| Compound | Case | Theory | Remark | Electron injection barrier from the gate Fermi level into the oxide conduction band [eV] |
|---|---|---|---|---|
| TaN(001)/a-HfO$_{2}$/TaN(001) stack with 4.8 additional O atoms per nm² | IF1 | DFT-PBEsol | one small model of the interface; the same calculation in HSE06 failed its lab check | 1.10 |